| Compound | Space group | System | Functional | Remark | Result |
|---|---|---|---|---|---|
| C4 Si3 W1 | Amm2 | -3% (001) biaxial strain | DFT-PBEsol | - | lowest zone-center optical phonon frequency (negative if imaginary) 125.0 1/cm |
| Nb3 Rh1 | Pm-3n | -2% (111) biaxial strain | MACE-MPA-0 (machine-learned potential) | - | lowest zone-center optical phonon frequency (negative if imaginary) 104.3 1/cm |
| Bi1 Sb3 Se4 Te2 | Cm | - | rVV10 | - | lowest zone-center optical phonon frequency (negative if imaginary) 39.08 1/cm |
| TiBr2 | R3m | on the lattice of TiCl2 | HSE06+D3 | - | lowest zone-center optical phonon frequency (negative if imaginary) 145.0 1/cm |
| Al1 In3 N1 P3 | Cm | - | DFT-r2SCAN | - | lowest zone-center optical phonon frequency (negative if imaginary) 57.31 1/cm |
| Ge1 Na2 Pb1 Se4 | Cm | ε_biax = +2.25% in the (010) plane, all other strains zero | DFT-PBEsol | - | lowest zone-center optical phonon frequency (negative if imaginary) 29.04 1/cm |
| Ag1 Y1 | P63/mmc | - | DFT-HSE06 | - | lowest zone-center optical phonon frequency (negative if imaginary) 89.35 1/cm |
| O2 S1 Se1 Sn1 Sr2 | Cm | - | DFT-PBEsol | - | lowest zone-center optical phonon frequency (negative if imaginary) 83.56 1/cm; mean high-frequency relative permittivity 5.652; long-wavelength refractive index n_∞ averaged over polarisation directions 2.377 |
| Cu1 F6 Ge1 | P-1 | - | DFT-HSE06 | - | lowest zone-center optical phonon frequency (negative if imaginary) 89.28 1/cm |
| Al2S3 (dialuminum trisulfide) | Pbcn | using the Ga2S3 cell parameters | MACE-MPA-0 (machine-learned potential) | doubtful: it relaxed to a cell whose proportions differ from the given one's by over 8% | lowest zone-center optical phonon frequency (negative if imaginary) -107.0 1/cm |
| Ga1 Mg2 Zr1 | I4/mmm | using the ZrIn2Ga cell parameters | PET-OMAD-S (machine-learned potential) | - | lowest zone-center optical phonon frequency (negative if imaginary) 73.14 1/cm |
| Rh1 Sn2 | I4/mcm | +3% (110) biaxial strain | DFT-HSE06 | - | lowest zone-center optical phonon frequency (negative if imaginary) 82.57 1/cm |
| Co1 Ge1 Pt1 | F-43m | using the RhPtGe cell parameters | DFT-HSE06 | - | lowest zone-center optical phonon frequency (negative if imaginary) 160.0 1/cm |
| Ta2AlC MAX phase | P63/mmc | -1.2% biaxial strain in the (10-10) plane | DFT-HSE06 | - | lowest zone-center optical phonon frequency (negative if imaginary) 68.56 1/cm |
| O8 Se3 Te1 | Ama2 | -3% strain applied along the [010] axis | PET-OMat-S+D3(BJ) (machine-learned potential) | - | lowest zone-center optical phonon frequency (negative if imaginary) -48.87 1/cm |
| ordered In0.2Ga0.4Al0.4Sb | R3m | - | DFT-PBEsol | - | lowest zone-center optical phonon frequency (negative if imaginary) 28.70 1/cm; lattice thermal conductivity at 300 K, averaged over x, y and z 12.52 W/m·K; κ_L perpendicular to c at 300 K 14.36 W/m·K; c-axis phonon thermal conductivity κ_ph at T = 300 K 8.849 W/m·K; isotropic average of the lattice thermal conductivity tensor at 300 K in the absence of isotopic disorder 12.67 W/m·K |